- SrYSi2Te6 [R3, rhombohedral]: r²SCAN+rVV10 total magnetic moment per atom 0.0 μB/atom
- barium zinc scandium oxide (BaZn7Sc16O32) [P-43m, cubic]: r²SCANh total magnetic moment per atom 0.0 μB/atom
- Li48TcO22N [Pm, monoclinic]: DFT-r2SCAN total magnetic moment per atom 0.0 μB/atom
- Zn5OS4 [I-4, tetragonal]: DFT-r2SCAN total magnetic moment per atom 0.0 μB/atom
- intermetallic Ru5Rh7 [R3m, rhombohedral]: DFT-r2SCAN total magnetic moment per atom 0.0 μB/atom
- Ca7SnTe8F48 [R3m]: r²SCAN0 total magnetic moment per atom 0.0 μB/atom
- Mg12TeS11 [Cmmm, orthorhombic]: DFT-r2SCAN total magnetic moment per atom 0.0 μB/atom
- NiSnP2S6 [R3, rhombohedral]: r²SCAN+rVV10 total magnetic moment per atom 0.0 μB/atom
- YCuMg3S5 [Pnnm]: HSEsol total magnetic moment per atom 0.0 μB/atom
- cadmium tin iodide (CdSnI4) [P-3m1, trigonal]: r²SCAN+rVV10 total magnetic moment per atom 0.0 μB/atom
- rubidium protactinium fluoride (RbPaF6) [Cmme, orthorhombic]: r²SCAN+rVV10 total magnetic moment per atom 0.0 μB/atom
- lanthanum nitride (LaN2) [C2/c, monoclinic]: DFT-r2SCAN total magnetic moment per atom 0.0 μB/atom
- monoclinic bismuth titanate: DFT-r2SCAN total magnetic moment per atom 0.0 μB/atom
- Mg8Nb7O24(HCO3) [Pm]: r²SCANh total magnetic moment per atom 0.0 μB/atom
- Nb3W2SiB2 [Fmm2, orthorhombic]: DFT-r2SCAN total magnetic moment per atom 0.0 μB/atom
- Zn2SnSiP4 [I-4, tetragonal]: r²SCAN+rVV10 total magnetic moment per atom 0.0 μB/atom